First-principles data

DFT-PBE run on FeAlMoO6 (space group Immm) finished: maximum local moment m_max = 3.39 Bohr magnetons, spontaneous magnetization = 0.00 T, energy change from FM to the most stable non-FM ordering = -21 meV per magnetic atom
DFT-r2SCAN run on cooperite (platinum(II) sulfide) finished: formation enthalpy = -0.5 eV/atom [lab value: formation enthalpy -81.6 kJ/mol (cooperite)]
DFT-r2SCAN run on ThIr2Ge2 (space group I4/mmm) finished: formation enthalpy = -0.8 eV/atom
DFT-r2SCAN run on Lu2Pd2Sn (space group P4/mbm) finished: bulk modulus B_0 = 104 GPa
r²SCAN+U run on VOClF (space group Ima2) finished: maximum local moment m_max = 0.75 Bohr magnetons, spontaneous magnetization = 0.17 T, energy change from FM to the most stable non-FM ordering = 2.8 meV per magnetic atom
DFT-r2SCAN run on Hf2CoP (space group P21/m) finished: ρ = 11.57 g/cc, signed distance to the hull of all other phases (positive above) = 22 meV atom⁻¹, cohesive energy per atom = 6.13 eV/atom, density of states at the Fermi level = 0.60 per eV per atom
DFT-PBE run on LiGaGe-type lithium zinc antimonide finished: calculated E_gap = 0.4 eV
r²SCAN+U run on PmNiO3 (space group P21/m) finished: V/N = 11 Å^3/atom
DFT-r2SCAN run on tungsten ruthenium boride (W2RuB2) (space group Immm) finished: rigidity modulus = 174.7 GPa, modulus of elasticity in tension = 448 GPa
r²SCAN+rVV10 run on Li2(HF)2(HF2)2·H2O (space group C2), orbitals: F H Li O finished: exfoliation energy (E_exf) = 8.0 meV/Å², F s-orbital character of the VBM in the freestanding monolayer = 0.0 %, F p-projected share of the highest occupied states of the isolated monolayer = 15 %, H s-orbital character of the VBM in the freestanding monolayer = 0.0 %, Li s-orbital character of the VBM in the freestanding monolayer = 1 %, O s-orbital character of the VBM in the freestanding monolayer = 0.0 %
DFT-r2SCAN run on lutetium yttrium oxide (LuYO3) (space group Cm) finished: magnetic moment = 0.0 μB/atom
PBEsol+DMFT at 600 K with a fixed double counting run on sodium titanium selenide (NaTi2Se3) (space group P-3m1), double counting: fixed, kelvin: 600 finished: proportion of states on the magnetic ions at the poorer edge of the DMFT band gap, defined as 0 if the gap is absent or set by a broad band = 0.0 %